Formula, System, Method, Remark, Mean energy of the second-lowest majority-spin Ti d level in the conduction band relative to the VBM [eV], "Bottom of the second-lowest Ti d level in the conduction band in the majority-spin channel, referenced to the valence band maximum [eV]", "Second-lowest majority-spin Ti d CB-level top, E − E_VBM [eV]", Occupation of the second-lowest Ti-d state within the conduction band (majority-spin channel) [%], Ti weight of the second-lowest majority-spin Ti d level in the CB [%]
"Ti_Zn-doped Zn2SnO4 (P4122) at 12.5% site fraction, 3.1×10²¹ Ti/cm³", "r2SCAN cell dimensions of the dopant-free crystal, periodic neutral dopants on 6-coordinate sites with O ligands, spin-orbit effects excluded", r2SCAN, not checked against measurements; the valence band edge is ill-defined, 3.85, 3.69, 3.93, 11, 78